Simulation summary

r²SCAN+rVV10 with HSE06 band edges gives Pm-3m NiAl(110) on P42/mnm GeO2(110) (remark: this method failed a lab check: a barrier's change between two metals on one substrate) a Schottky barrier Φn of 0.607 eV and a Schottky barrier Φp of 3.14 eV.

r²SCAN+rVV10 with HSE06 band edges predicts that the tetragonal LaCuOS (102)/cubic TlBr (110) heterojunction, fit 2 has a valence band offset of the film with respect to the substrate of 1.29 eV and a conduction band offset of the film with respect to the substrate of 2.30 eV.

r²SCAN+rVV10 predicts that Pm-3m BaMoO3(111) on R-3 MgPdF6(0001) has a shortest film–substrate distance of 1.92 Å and an interface dipole potential of -4.18 eV.

DFT (r2SCAN) gives Sc₂MoAl₃ (R-3m) (remark: the magnetic order is undecided) a maximum magnetic moment on an individual atom of 0.21 Bohr magnetons, a volume magnetization μ0M of 0.00 T, a Fermi-level spin polarization magnitude of 0.00 % and a FM stabilisation energy against the most favourable competing order of -2 meV per magnetic atom.